Calculated properties

Formula & Symmetry & Case & Method & Remark & Isotropic hyperfine parameter a for zirconium-91 [MHz] \\
\hline
monoclinic zirconia & P2_1/c & vacancy on the zirconium sublattice, charge -3, spin 1/2, about C1 symmetry, nucleus: Zr with 7 O at 2.04 to 2.29 Å, 2.06 Å from the atom with the most spin & HSE06 & this charge is never the stable one; the isotropic part is numerically unsure by about 3 MHz; the isotropic part lacks core polarization & 11.3 \\